hybrid DFT (HSE06) run on CsNaS (P4/nmm, tetragonal) finished: ΔHf = -1.16 eV per atom
DFT (r2SCAN) run on LaNi2PtB (Imma) finished: ΔHf = -0.67 eV per atom
r2SCAN+rVV10 run on SnI4 (P2/c, monoclinic) finished: ΔHf = -0.33 eV per atom; vs experiment: SnI4 (cubic, Pa-3): formation enthalpy = -206.3 kJ/mol (298 K)
DFT (r2SCAN) run on Au2MnAl (P4/mmm, tetragonal) finished: ΔHf = -0.37 eV per atom
DFT (r2SCAN) run on CeNi5Sb3 (Cmcm, orthorhombic) finished: ΔHf = -0.39 eV per atom
DFT (r2SCAN) run on KCu3Cd(CN)6 (R3, rhombohedral) finished: ΔHf = 0.20 eV per atom
DFT (r2SCAN) run on ThUAs2 (R-3m) finished: ΔHf = -1.39 eV per atom
r2SCAN+rVV10 run on LaMnNiP2 (P4/nmm, tetragonal) finished: ΔHf = -1.07 eV per atom